Q: What does r²SCAN ΔSCF on r²SCAN+rVV10 geometries give for a surface Zn atom (bonded to 4 O; 1.4 Å below the surface's top heavy atom; one of 6 alike) of hydroxyl-covered wurtzite-type ZnO(0001) bearing 5.6 bridge-bonded OH groups per square nanometer (remark: the slab has an unscreened polarization field)?
A: The Zn 2p3/2 final-state shift vs. the substrate line is 0.14 eV.